V$_4$MoSi$_3$ (space group Cmmm, #65), at 2 GPa; r²SCAN-L; near-Fermi-level density of states (DOS, window half-width ≈ 0.2 eV) 0.781 states/eV per atom
In$_2$Ga$_5$PSb$_6$ (space group R3m, #160), +1.2% uniaxial strain parallel to [0001]; N12; mean atomic volume 29.2 A^3/atom
C7H8S (space group P21), +3.6% biaxial strain in the (010) plane; rVV10; harmonic mean of the directional hole effective masses 6.003 mₑ; ΔE vs. the undeformed cell 0.626 meV/atom; ⟨σ$_∥$⟩ (tension positive) 0.267 GPa
LiCoC$_4$O$_4$ (space group I-4m2, #119); DFT-r2SCAN; mass density 2.245 g cm⁻³; ⟨d$_{NN}$⟩ 1.330 Å; lattice parameter a 7.681 Å; lattice parameter c 4.462 Å; Li-site bond length averaged over the 4 nearest neighbours 2.176 Å
ZrSnPtS$_6$ (space group P3m1, #156); rev-vdW-DF2; enthalpy of formation -0.90 eV per atom
Fe$_2$CoNi$_8$ (space group C2/m, #12); SevenNet-l3i5 (machine-learned potential); enthalpy of formation -0.07 eV per atom
famatinite-type Cu$_3$AsSe$_4$, shear strain of +1.8% between the [100] and [001] directions; MACE-MPA-0 (machine-learned potential); ΔE vs. the undeformed cell 0.449 meV/atom; shear stress 0.359 GPa
PdNi$_4$Ag (space group F-43m, #216); EAM (force field); polycrystalline longitudinal sound velocity 4.819 km s⁻¹; transverse sound velocity v$_t$ of the polycrystalline aggregate 2.470 km s⁻¹; Θ$_D$ (elastic) 350.7 K